Computed values

## Co(acac)2 adsorbed on Co/Si-terminated CoSi(100), acac: acetylacetonate
rev-vdW-DF2 results
shortest adsorbate-to-substrate Co–Si bond distance: 2.32 Å
shortest adsorbate-surface Co-Co bond length: 2.70 Å
shortest adsorbate-to-substrate O–Co bond distance: 2.09 Å
shortest adsorbate-to-substrate C–Co bond distance: 2.17 Å
longest C-C bond length in the adsorbate: 1.50 Å
length of the longest Co-O bond within the adsorbed species: 1.89 Å

## Co(cyclo[CCHCHCHCH])(CO)2 adsorbed on Si-terminated CoSi2(111) precovered with 1.3 Co(Cp) per nm², 1.49 nm² cell
rev-vdW-DF2 results
shortest adsorbate-to-substrate Co–Si bond distance: 2.55 Å
shortest adsorbate-surface Co-Co bond length: 2.77 Å
shortest adsorbate-to-substrate C–Si bond distance: 1.87 Å
length of the longest Co-C bond within the adsorbed species: 2.15 Å
longest C-C bond length in the adsorbate: 1.45 Å
length of the longest C-O bond within the adsorbed species: 1.20 Å